PBE+D3 run on cubic perovskite CsCdBr3 (Pm-3m) finished: mean electron mass = 0.15 electron masses